rev-vdW-DF2 run on an adlayer of C6H6 on Mo(321), 1.67 nm² cell finished: electron work function at a surface coverage of 2.4 nm⁻² = 3.54 eV, Δq_Bader per adsorbate (mean, negative for electron gain) at 2.4 nm⁻² = -1.07 e
rev-vdW-DF2 run on I/Ru(0001) adlayer system with atomic I, 1.02 nm² cell finished: electron work function at a surface coverage of 1.0 nm⁻² = 4.94 eV, Δq_Bader per adsorbate (mean, negative for electron gain) at 1.0 nm⁻² = -0.13 e, electron work function at a surface coverage of 2.0 nm⁻² = 4.67 eV, Δq_Bader per adsorbate (mean, negative for electron gain) at 2.0 nm⁻² = -0.14 e, electron work function at a surface coverage of 2.9 nm⁻² = 4.46 eV, Δq_Bader per adsorbate (mean, negative for electron gain) at 2.9 nm⁻² = -0.16 e